Computed values

Calculations on a zinc substitutional on platinum in La4Pt (space group I4/m, No. 87) (1/5 substitution) with r2SCAN+SOC yield an electronic DOS in a window of about ±0.4 eV centered on the Fermi energy of 1.228 states/eV per atom.
Calculations on the (001) surface of Ta2AlO6 (space group P4_2/mnm, No. 136) (d_slab = 4.5 Å) with DFT-r2SCAN yield an avg. NN distance rNN of 1.877 angstrom, a slab thickness between the outermost nuclei of 2.917 angstrom and a shortest interatomic distance of 1.858 angstrom.
With DFT-r2SCAN, we obtain for Ca2MgV2O8 (space group R-3m, No. 166) an E_form of -2.92 eV atom⁻¹.
With DFT-r2SCAN, we obtain for the (100) surface of BaCaSb (space group P4/nmm, No. 129) (d_slab = 12.3 Å) a surface energy of 0.44 J/m².